DFT results

NiMo2O7 in R-3, #148 by DFT (PBE) -> net magnetization 0.20 Bohr magnetons per atom
CaFe2As2 in I4/mmm by r2SCAN meta-GGA -> net magnetization 0.00 Bohr magnetons per atom
KAuSe2 in P4/mbm by r2SCAN+rVV10 -> net magnetization 0.00 Bohr magnetons per atom
Ni5Sb in C2/m, #12 by r2SCAN meta-GGA (remark: the magnetic order is undecided) -> net magnetization 0.00 Bohr magnetons per atom
cubic perovskite KOsO3 by DFT (PBE) -> net magnetization 0.06 Bohr magnetons per atom
Heusler Fe2VAl by DFT (PBEsol) -> net magnetization 0.00 Bohr magnetons per atom
KBiO2 in Pm, #6 by rev-vdW-DF2 -> net magnetization 0.00 Bohr magnetons per atom
LiFe2OF5 in Cm, #8 by PBE+U -> net magnetization 0.00 Bohr magnetons per atom
cubic double perovskite Rb2NaBiF6 by HSEsol -> net magnetization 0.00 Bohr magnetons per atom
RbLuO2 in P63/mmc, #194 by r2SCANh -> net magnetization 0.00 Bohr magnetons per atom
ScAl3O6 in P2 by r2SCAN meta-GGA -> net magnetization 0.00 Bohr magnetons per atom
SrIr2Cu3 in Cmmm by r2SCAN meta-GGA -> net magnetization 0.00 Bohr magnetons per atom
Sr2FeSbO6 in C2/m, #12 by r2SCAN meta-GGA -> net magnetization 0.00 Bohr magnetons per atom
CsNaFe2O4 in Pma2 by DFT (PBE) -> net magnetization 0.00 Bohr magnetons per atom
CaFe2P4 in I4/mmm, #139 by r2SCAN meta-GGA -> net magnetization 0.29 Bohr magnetons per atom
B3O3S in P-1 by r2SCAN+rVV10 -> net magnetization 0.00 Bohr magnetons per atom
Cs4Ni3RhO8 in Amm2 by r2SCAN meta-GGA (remark: the magnetic order is undecided) -> net magnetization 0.00 Bohr magnetons per atom
RbNaCu6S4 in Cm by r2SCAN meta-GGA -> net magnetization 0.00 Bohr magnetons per atom
NaLaOs4P4 in Cmmm by r2SCAN+rVV10 -> net magnetization 0.00 Bohr magnetons per atom
Ca4PtAuN2 in Amm2, #38 by r2SCAN meta-GGA -> net magnetization 0.00 Bohr magnetons per atom
Ca2SeI2 in P-3m1, #164 by r2SCAN+rVV10 -> net magnetization 0.00 Bohr magnetons per atom
LiSrInAs2 in I-4m2, #119 by r2SCAN meta-GGA -> net magnetization 0.00 Bohr magnetons per atom
CsLiMoO4 (cesium lithium molybdate) in F-43m, #216 by r2SCAN+rVV10 -> net magnetization 0.00 Bohr magnetons per atom
NbS2Cl2 in C2/m, #12 by r2SCAN+rVV10 -> net magnetization 0.00 Bohr magnetons per atom